Calculated properties

formula  space group  system  theory  remark  workfunction [eV]
NiVGe (001)  P21/m  13.4 Å film  DFT (LDA)  -  4.53
AgPd2Sr2 (100)  P4/mbm  18.5 Å film  WC  -  1.60
NbTi2CN2 (001)  I4/mmm  12.8 Å film  DFT-PBEsol  -  3.14
NiIrMo2Ge2 (001)  P-4m2  6.3 Å film  HSEsol  -  4.31
Y2CS (11-20)  P63/mmc  9.2 Å film  DFT-PBEsol  doubtful  3.22
Ti3Fe4Ga  P4/mmm  (110) surface, 4.1 Å film  SOGGA  doubtful  4.27
AlCu2Ba  -  (11-20)-oriented film, about 13 Å thick (on the ordered crystal's own axes)  DFT (r2SCAN)  -  3.14
SrAu2ZnSn  I-4m2  (100) surface, 11.0 Å film  hybrid DFT (HSE06)  -  3.85
ordered Zr0.5Ti0.5B2 (11-20)  P6/mmm  9.3 Å film  GAM  -  3.97
Mo3VNb (001)  Cmcm  4.4 Å film  DFT (r2SCAN)  -  4.49
Sr2In3Bi2  C2/m  (110) surface, 9.5 Å film  DFT (r2SCAN)  -  3.24
NbTa2TiC4 (100)  I-4m2  8.8 Å film  r2SCAN+SOC  -  3.53
HfScMg  -  (100)-oriented film, about 8 Å thick, with In for the outermost Mg  rev-vdW-DF2  -  3.61
HgTm (110)  Pm-3m  5.2 Å film  DFT (r2SCAN)  -  3.35
Ni2W  -  (110)-oriented film, about 11 Å thick ({111} on the underlying cubic axes), with Co for the outermost Ni  DFT (r2SCAN)  doubtful  5.14
FeSc2Mg (110)  P4/mmm  4.4 Å film  DFT-PBEsol  -  3.17
ruthenium monoboride (110)  I41md  7.0 Å film  DFT-PBEsol  -  4.38
GaCo4Se8 (001)  F-43m  10.0 Å film  vdW-DF3-opt1  -  5.28
Ni4Cr (001)  I4/m  5.2 Å film  DFT (LDA)  -  4.74
Al4Ir2Mn (0001)  R-3m  20.1 Å film  hybrid DFT (HSE06)  -  3.87
YBa2S3  -  (10-10)-oriented film, about 14 Å thick (on the ordered crystal's own axes)  hybrid DFT (HSE06)  -  2.43
Cu3Ni (100)  I4/mmm  3.6 Å film  HISS  -  4.72
TaTi2Ge6 (001)  C222  6.7 Å film  rev-vdW-DF2  -  4.15
Ga2Ti (001)  I41/amd  12.1 Å film  OFR2  -  4.02
GaRuO4  -  (001)-oriented film, about 8 Å thick ({101} on the underlying tetragonal axes), with Se for the outermost O  DFT (r2SCAN)  -  5.30
Al3NbTi2 (11-20)  P-3m1  9.0 Å film  DFT (LDA)  -  4.55
LaYS2  R-3m  (11-20) surface, 3.9 Å film  DFT-PBEsol  -  2.57
SnCu3 (11-20)  P63/mmc  11.0 Å film  DFT (LDA)  -  4.69
Ba4InO  I41/a  (001) surface, 9.0 Å film  DFT (r2SCAN)  -  2.01
Co2RhSc3 (101)  P4/mmm  5.9 Å film  DFT-PBEsol  -  3.54
AgAuSr (110)  Pnma  7.9 Å film  r2SCAN+SOC  -  3.30
pyrite-type lithium superoxide (001)  -  7.2 Å film  r2SCAN-L  -  5.47